Simulation summary

Ti3Cr2C2N3 (I4mm) was studied in DFT-PBEsol, where its formation energy from the elements equals -1.04 eV per atom.

Within PET-MAD-S 1.6 (machine-learned potential), Pd2Pt6Si (Immm) (-0.5% uniaxial strain along [010]) is found to have a cell volume per atom of 14.9 A^3/atom.

Within DFT-PBEsol, Co$_{7}$Si (Fm$\bar{3}$m, No. 225) is found to have a magnetic moment of 1.15 μB/atom.

Within rev-vdW-DF2, Cu$_{2}$SnGeO$_{6}$ (Pmm2, No. 25) is found to have a cell volume per atom of 12.3 A^3/atom.